Crystal & System & Method & Remark & Quadrupole coupling C_Q of ¹⁷O [MHz] \\
\hline
InGaZnO$_4$ in the amorphous phase & O atom (bonded to 1 In and 2 Ga; 1.79 Å from the defect) at interstitial H (charge +1; as a hydroxyl; nearest metals In at 2.4 Å, Zn at 2.5 Å, Zn at 2.6 Å, In at 2.6 Å and Ga at 2.7 Å) & HSE06 on r2SCAN geometries & such values missed their lab check; a learned potential made the glass & 5.74 \\